Computed values

Crystal	Space group	Functional	Result
Pd<sub>7</sub>ScGe<sub>2</sub>	I4/mmm, no. 139	DFT (r2SCAN)	mean Bader charge (Sc) 1.68 e; mean Bader charge (Pd) -0.38 e; mean Bader charge (Ge) 0.50 e
La<sub>2</sub>RbCl<sub>8</sub>	Cmmm, no. 65	r2SCAN+rVV10	net moment 0.00 μB per atom
Cu4Mo5O17	P-1	r2SCAN + SOC	valence spin splitting 0.00 meV; valence spin splitting coefficient α 0.00 eV Å; conduction spin splitting 0.00 meV; conduction spin splitting coefficient α 0.00 eV Å
HgUBr6	P-1	r2SCAN+U	volume 34.0 Å³ per atom